Calculated properties

At the one-shot HSE06 on r2SCAN+rVV10 orbitals and geometries level, the 6-cation-layer rutile (P42/mnm) TiO2(101) slab in vacuum (2×1 cell, with 3 H2O taken up on each face per 50 Å² cell) (remark: not checked against measurements; these methods wrongly put other TiO2 phases below rutile) shows an energy relative to bulk rutile (P42/mnm) and isolated H2O at 0 K of 2.5 meV per cation.